First-principles data

- rhombohedral Hf₄AuCu₂Ga (space group R3̄m): DFT-LDA electronic density of states near the Fermi level (within about 0.2 eV) 0.926 states/eV per atom
- tetragonal Pt₄Ag₃ (space group I4/mmm): r²SCAN electronic density of states near the Fermi level (within about 0.2 eV) 0.951 states/eV per atom
- tetragonal Pb₆Si₃C (space group I4̄m2): r²SCAN (remark: doubtful) electronic density of states near the Fermi level (within about 0.2 eV) 0.401 states/eV per atom
- hcp In (space group P63/mmc): r²SCAN+D3(BJ) electronic density of states near the Fermi level (within about 0.2 eV) 0.436 states/eV per atom, ⟨v_F⟩ 14.83 10⁵ m/s, total-energy difference E − E_I4/mmm 13.69 meV/atom
- CoAu3Cu (space group C2/c): GGA-PBEsol (remark: not the ground state) electronic density of states near the Fermi level (within about 0.2 eV) 1.082 states/eV per atom, spin polarisation in the vicinity of the Fermi level -72.75 %, largest atomic spin magnetic moment 1.681 Bohr magnetons
- Ca3PdCu (space group P21/m): v2-sregTM electronic density of states near the Fermi level (within about 0.2 eV) 0.484 states/eV per atom
- Ta4IrCu3 (space group Pmmm): GGA-PBEsol electronic density of states near the Fermi level (within about 0.2 eV) 0.735 states/eV per atom
- cubic lanthanum metal (space group Im3̄m): r²SCAN electronic density of states near the Fermi level (within about 0.2 eV) 2.769 states/eV per atom, ⟨v_F⟩ 2.958 10⁵ m/s
- tetragonal Sc₂LiGa₂ (space group P4/mbm): HSE electronic density of states near the Fermi level (within about 0.2 eV) 0.564 states/eV per atom
- orthorhombic ZnGaSnBi₃ (space group Imm2): r²SCAN electronic density of states near the Fermi level (within about 0.2 eV) 0.106 states/eV per atom, G_H 19.16 GPa, Hill Young's modulus E_H 49.67 GPa, ν (Hill average) 0.296, longitudinal sound speed in the polycrystalline material 3.034 km s⁻¹, isotropic aggregate V_S 1.633 km s⁻¹
- Eu2Zn7Al (space group P-4m2), -1% uniaxial strain along [110]: HSE (remark: doubtful) electronic density of states near the Fermi level (within about 0.2 eV) 0.477 states/eV per atom, spin polarisation in the vicinity of the Fermi level -1.55 %
- tetragonal Mn₄CoPtNi₄ (space group P4/m): DFT-LDA (remark: not the ground state) electronic density of states near the Fermi level (within about 0.2 eV) 1.414 states/eV per atom, spin polarisation in the vicinity of the Fermi level 30.26 %, largest atomic spin magnetic moment 1.789 Bohr magnetons
- rhombohedral BaLa₂Ir (space group R3̄m): HSE electronic density of states near the Fermi level (within about 0.2 eV) 0.770 states/eV per atom
- MnCo4In5 (space group P4/mmm): AM05 electronic density of states near the Fermi level (within about 0.2 eV) 0.650 states/eV per atom, spin polarisation in the vicinity of the Fermi level -4.17 %, largest atomic spin magnetic moment 3.082 Bohr magnetons
- orthorhombic Ni₂AgPt₄ (space group Imm2): r²SCAN electronic density of states near the Fermi level (within about 0.2 eV) 0.819 states/eV per atom, spin polarisation in the vicinity of the Fermi level -49.32 %, largest atomic spin magnetic moment 0.987 Bohr magnetons
- rhombohedral Ga₅NAs₂Sb₂ (space group R3m): HSE electronic density of states near the Fermi level (within about 0.2 eV) 0.092 states/eV per atom